At the r2SCAN ΔSCF level, an O atom (neighbours Ga at 1.78 Å (which has 4 O), In at 1.98 Å (4 O); 3.89 Å from the defect) at an O vacancy (charge +2; the missing O was bonded to 3 In and 1 Zn; nearest metals In at 2.2 Å, In at 2.4 Å, In at 2.8 Å, In at 3.3 Å and Zn at 3.5 Å) in amorphous InGaZnO4 of low density (5.53 g/cm³) (remark: not checked against measurements; a learned potential made the glass; includes a lasting rearrangement of the glass; without the cell's charged background, about 0.2 eV higher per unit of positive charge) shows an E_B(O 1s) − ⟨E_B(O 1s, defect-free film)⟩ of -0.76 eV.